DFT results

HSE06 on r²SCAN geometries gives an O atom (bonded to 1 In, 1 Ga and 2 Zn at 1.80 to 2.23 Å) in amorphous InGaZnO₄ quenched at 3 K/ps (defect-free, quenched sample 8) (remark: such values missed their lab check; a learned potential made the glass) an electric quadrupole coupling constant C_Q of the O-17 nucleus of -2.75 MHz.